DFT results

formula	space group	system	functional	remark	result
HfZrO4	Pc	W on Hf's site next to interstitial H, net spin 2 μB at charge +1 and 1 μB at charge 0, in a metastable form at charge 0	DFT-HSE06	such values missed their lab check	Franck–Condon relaxation energy in charge state +1 after a vertical transition from charge state 0 1.14 eV; HR factor, q = +1, starting at the q = 0 geometry 31; 1D effective phonon energy ħΩ, charge +1, +1/0 CCD 31 meV; Franck–Condon relaxation energy in charge state 0 after a vertical transition from charge state +1 0.78 eV; HR factor, q = 0, starting at the q = +1 geometry 23; 1D effective phonon energy ħΩ, charge 0, +1/0 CCD 25 meV
m-hafnia	-	N-Ti pair (N_i–Ti_Hf), net spin 1 μB at charge -2 and 0 μB at charge -3, in a metastable form at charge -2	DFT-HSE06	one charge is never the lowest (negative U); the same atoms are lower as another defect; such values missed their lab check	Franck–Condon relaxation energy in charge state -2 after a vertical transition from charge state -3 1.82 eV; HR factor, q = -2, starting at the q = -3 geometry 73; 1D effective phonon energy ħΩ, charge -2, -2/-3 CCD 22 meV; Franck–Condon relaxation energy in charge state -3 after a vertical transition from charge state -2 1.63 eV; HR factor, q = -3, starting at the q = -2 geometry 64; 1D effective phonon energy ħΩ, charge -3, -2/-3 CCD 22 meV
Si (silicon)	-	Sb-Bi pair (Sb_Si–Bi_Si), net spin 1 μB at charge +1 and 0 μB at charge 0	HISS	it has rearranged away from the named sites; the pair isn't bound at some charges; such values missed their lab check	Franck–Condon relaxation energy in charge state +1 after a vertical transition from charge state 0 0.48 eV
ZnO (zinc(II) oxide)	-	C-on-O substitution, net spin 3 μB at charge +1 and 2 μB at charge 0	HISS	one charge is never the lowest (negative U); such values missed their lab check	Franck–Condon relaxation energy in charge state +1 after a vertical transition from charge state 0 0.91 eV; HR factor, q = +1, starting at the q = 0 geometry 35; 1D effective phonon energy ħΩ, charge +1, +1/0 CCD 22 meV; Franck–Condon relaxation energy in charge state 0 after a vertical transition from charge state +1 1.01 eV; HR factor, q = 0, starting at the q = +1 geometry 35; 1D effective phonon energy ħΩ, charge 0, +1/0 CCD 25 meV
beta-gallium(III) oxide	-	Au-on-Ga substitution, on the Ga site with 6 O neighbours at a mean 2.00 Å, net spin 0 μB at charge +2 and 1 μB at charge +1	HISS	such values missed their lab check	Franck–Condon relaxation energy in charge state +2 after a vertical transition from charge state +1 1.45 eV; HR factor, q = +2, starting at the q = +1 geometry 26; 1D effective phonon energy ħΩ, charge +2, +2/+1 CCD 51 meV; Franck–Condon relaxation energy in charge state +1 after a vertical transition from charge state +2 1.45 eV; HR factor, q = +1, starting at the q = +2 geometry 32; 1D effective phonon energy ħΩ, charge +1, +2/+1 CCD 41 meV
InP (indium(III) phosphide)	-	Cu-on-In substitution, net spin 1 μB at charge -1 and 0 μB at charge -2	HISS	such values missed their lab check	Franck–Condon relaxation energy in charge state -1 after a vertical transition from charge state -2 0.14 eV; HR factor, q = -1, starting at the q = -2 geometry 8.6; 1D effective phonon energy ħΩ, charge -1, -1/-2 CCD 14 meV; Franck–Condon relaxation energy in charge state -2 after a vertical transition from charge state -1 0.14 eV; HR factor, q = -2, starting at the q = -1 geometry 8.7; 1D effective phonon energy ħΩ, charge -2, -1/-2 CCD 15 meV
beta-silicon nitride	-	Ge-Ge pair (Ge_Si–Ge_Si), net spin 1 μB at charge -1 and 0 μB at charge -2, in a metastable form at charge -1	DFT-HSE06	it has rearranged away from the named sites; one charge is never the lowest (negative U); such values missed their lab check	Franck–Condon relaxation energy in charge state -1 after a vertical transition from charge state -2 1.18 eV; HR factor, q = -1, starting at the q = -2 geometry 51; 1D effective phonon energy ħΩ, charge -1, -1/-2 CCD 20 meV; Franck–Condon relaxation energy in charge state -2 after a vertical transition from charge state -1 1.53 eV; HR factor, q = -2, starting at the q = -1 geometry 53; 1D effective phonon energy ħΩ, charge -2, -1/-2 CCD 26 meV
Ge (germanium)	-	C-C pair (C_Ge–C_Ge), net spin 0 μB at charge -2 and 1 μB at charge -3, in a metastable form at charge -2	DD-r2SCAN	a lower electronic state was found; the pair isn't bound at some charges; such values missed their lab check	Franck–Condon relaxation energy in charge state -2 after a vertical transition from charge state -3 0.11 eV; HR factor, q = -2, starting at the q = -3 geometry 6.5; 1D effective phonon energy ħΩ, charge -2, -2/-3 CCD 16 meV; Franck–Condon relaxation energy in charge state -3 after a vertical transition from charge state -2 0.13 eV; HR factor, q = -3, starting at the q = -2 geometry 7.3; 1D effective phonon energy ħΩ, charge -3, -2/-3 CCD 18 meV
zinc-blende GaAs	F-43m	interstitial Fe, net spin 4 μB at charge +2 and 3 μB at charge +1, in a metastable form at charge +2	DD-r2SCAN	one charge would lose its carrier to a band; such values missed their lab check	Franck–Condon relaxation energy in charge state +2 after a vertical transition from charge state +1 0.11 eV; HR factor, q = +2, starting at the q = +1 geometry 8.4; 1D effective phonon energy ħΩ, charge +2, +2/+1 CCD 12 meV; Franck–Condon relaxation energy in charge state +1 after a vertical transition from charge state +2 0.14 eV; HR factor, q = +1, starting at the q = +2 geometry 9.7; 1D effective phonon energy ħΩ, charge +1, +2/+1 CCD 13 meV
α-aluminum oxide	-	vacancy-Ge pair (Vac_O–Ge_Al), net spin 1 μB at charge -2 and 0 μB at charge -3	DFT-HSE06	the same atoms are lower as another defect; such values missed their lab check	Franck–Condon relaxation energy in charge state -2 after a vertical transition from charge state -3 1.29 eV; HR factor, q = -2, starting at the q = -3 geometry 27; 1D effective phonon energy ħΩ, charge -2, -2/-3 CCD 38 meV; Franck–Condon relaxation energy in charge state -3 after a vertical transition from charge state -2 1.35 eV; HR factor, q = -3, starting at the q = -2 geometry 29; 1D effective phonon energy ħΩ, charge -3, -2/-3 CCD 38 meV
4H-SiC	P63mc	vacancy of C next to interstitial H, on the hexagonal site of C, net spin 0 μB at charge +3 and 1 μB at charge +2, in a metastable form at charge +3	DFT-HSE06	one charge is never the lowest (negative U); such values missed their lab check	Franck–Condon relaxation energy in charge state +3 after a vertical transition from charge state +2 0.64 eV; Franck–Condon relaxation energy in charge state +2 after a vertical transition from charge state +3 0.75 eV
InGaZnO4 (IGZO)	P2/m	vacancy-N pair (Vac_Zn–N_O), with its cations ordered, on the O site with 2 Ga + 2 Zn neighbours at a mean 2.03 Å, net spin 0 μB at charge -1 and 1 μB at charge -2, in a metastable form at charge -1	DD-r2SCAN	one charge is never the lowest (negative U); a lower electronic state was found; such values missed their lab check	Franck–Condon relaxation energy in charge state -1 after a vertical transition from charge state -2 0.78 eV; HR factor, q = -1, starting at the q = -2 geometry 20; 1D effective phonon energy ħΩ, charge -1, -1/-2 CCD 31 meV; Franck–Condon relaxation energy in charge state -2 after a vertical transition from charge state -1 0.91 eV; HR factor, q = -2, starting at the q = -1 geometry 23; 1D effective phonon energy ħΩ, charge -2, -1/-2 CCD 34 meV
wurtzite BeO	P63mc	F on O's site, net spin 1 μB at charge -2 and 0 μB at charge -3, in a metastable form at charge -2	DFT-HSE06	it has rearranged away from the named sites; one charge is never the lowest (negative U); such values missed their lab check	Franck–Condon relaxation energy in charge state -2 after a vertical transition from charge state -3 2.29 eV; Franck–Condon relaxation energy in charge state -3 after a vertical transition from charge state -2 1.98 eV
zircon (ZrSiO4)	-	N-on-O substitution, net spin 0 μB at charge +5 and 1 μB at charge +4, in a metastable form at charge +4	DFT-HSE06	it has rearranged away from the named sites; the same atoms are lower as another defect; a lower electronic state was found; an unsure charge correction; such values missed their lab check	Franck–Condon relaxation energy in charge state +5 after a vertical transition from charge state +4 3.55 eV; Franck–Condon relaxation energy in charge state +4 after a vertical transition from charge state +5 0.48 eV
rutile SnO2	P42/mnm	N on O's site, net spin 2 μB at charge +1 and 1 μB at charge 0	DFT-HSE06	one charge is never the lowest (negative U); from an extrapolated curve; such values missed their lab check	Franck–Condon relaxation energy in charge state +1 after a vertical transition from charge state 0 0.90 eV; HR factor, q = +1, starting at the q = 0 geometry 29
cubic boron phosphide	-	Cr-on-B substitution	DFT-HSE06	unreliable, as a larger cell changes the relaxation energy greatly; this method missed its lab check on levels	reorganization energy for electron capture by the q = +1 defect 0.28 eV
AlSb (aluminum antimonide)	-	Ca-on-Al substitution	r2SCAN+rVV10 with HSE06 band edges	unreliable, as a larger cell changes the relaxation energy greatly; this method missed its lab check on levels	reorganization energy for electron capture by the q = 0 defect 0.30 eV; average phonon energy for electron capture in charge state 0 20 meV
hexagonal lanthana	P-3m1	Co-on-La substitution, net spin 3 μB at charge -1 and 2 μB at charge -2, in a metastable form at charge -1	HISS	it has rearranged away from the named sites; such values missed their lab check	Franck–Condon relaxation energy in charge state -1 after a vertical transition from charge state -2 1.26 eV; HR factor, q = -1, starting at the q = -2 geometry 48; 1D effective phonon energy ħΩ, charge -1, -1/-2 CCD 22 meV; Franck–Condon relaxation energy in charge state -2 after a vertical transition from charge state -1 1.35 eV; HR factor, q = -2, starting at the q = -1 geometry 49; 1D effective phonon energy ħΩ, charge -2, -1/-2 CCD 24 meV
zinc-blende ZnS	-	vanadium-on-Zn substitution, net spin 2 μB at charge +1 and 3 μB at charge 0	DD-r2SCAN	such values missed their lab check	Franck–Condon relaxation energy in charge state +1 after a vertical transition from charge state 0 0.52 eV; HR factor, q = +1, starting at the q = 0 geometry 20; 1D effective phonon energy ħΩ, charge +1, +1/0 CCD 25 meV; Franck–Condon relaxation energy in charge state 0 after a vertical transition from charge state +1 0.52 eV; HR factor, q = 0, starting at the q = +1 geometry 20; 1D effective phonon energy ħΩ, charge 0, +1/0 CCD 24 meV
alpha-quartz SiO2	P3221	S on O's site next to interstitial H, net spin 1 μB at charge 0 and 0 μB at charge -1, in a metastable form at charge 0	HISS	one charge is never the lowest (negative U); such values missed their lab check	Franck–Condon relaxation energy in charge state 0 after a vertical transition from charge state -1 1.49 eV; Franck–Condon relaxation energy in charge state -1 after a vertical transition from charge state 0 1.32 eV
tetragonal STO	I4/mcm	Os-on-Ti substitution, net spin 2 μB at charge 0 and 1 μB at charge -1	HISS	depends on the cell's size; may include a distortion of the host itself; such values missed their lab check	Franck–Condon relaxation energy in charge state 0 after a vertical transition from charge state -1 0.85 eV; HR factor, q = 0, starting at the q = -1 geometry 17; 1D effective phonon energy ħΩ, charge 0, 0/-1 CCD 38 meV; Franck–Condon relaxation energy in charge state -1 after a vertical transition from charge state 0 0.82 eV; HR factor, q = -1, starting at the q = 0 geometry 16; 1D effective phonon energy ħΩ, charge -1, 0/-1 CCD 39 meV
monoclinic zirconium dioxide	-	N-on-O substitution, on the O site with 3 Zr neighbours at a mean 2.09 Å, net spin 0 μB at charge +1 and 1 μB at charge 0	HISS	one charge is never the lowest (negative U); a lower electronic state was found; from an extrapolated curve; such values missed their lab check	Franck–Condon relaxation energy in charge state 0 after a vertical transition from charge state +1 4.59 eV
GaSb (gallium antimonide)	-	O-on-Sb substitution, net spin 1 μB at charge 0 and 0 μB at charge -1, in a metastable form at charge -1	DFT-r2SCAN	one charge is never the lowest (negative U); such values missed their lab check	Franck–Condon relaxation energy in charge state 0 after a vertical transition from charge state -1 0.25 eV; HR factor, q = 0, starting at the q = -1 geometry 26; 1D effective phonon energy ħΩ, charge 0, 0/-1 CCD 9 meV; Franck–Condon relaxation energy in charge state -1 after a vertical transition from charge state 0 0.18 eV; HR factor, q = -1, starting at the q = 0 geometry 18; 1D effective phonon energy ħΩ, charge -1, 0/-1 CCD 10 meV
rutile (titania)	-	Ir-on-Ti substitution, net spin 3 μB at charge +2 and 2 μB at charge +1	DFT-HSE06	depends on the cell's size; such values missed their lab check	Franck–Condon relaxation energy in charge state +2 after a vertical transition from charge state +1 0.82 eV; HR factor, q = +2, starting at the q = +1 geometry 16; 1D effective phonon energy ħΩ, charge +2, +2/+1 CCD 42 meV; Franck–Condon relaxation energy in charge state +1 after a vertical transition from charge state +2 0.87 eV; HR factor, q = +1, starting at the q = +2 geometry 17; 1D effective phonon energy ħΩ, charge +1, +2/+1 CCD 41 meV